ωB97M-V//r2SCAN+rVV10 predicts that HI adsorption on OH- and H-covered Si(100)-2×1, one OH and one H per dimer, all OH on the same side of the row (coverage 0.85 per nm², reacted: split into I (on Si) and H (on Si), 1 I-H bond opened) (remark: not checked against measurements; other products may be lower) has a reactive adsorption energy from the gas (negative if exothermic) of -0.65 eV.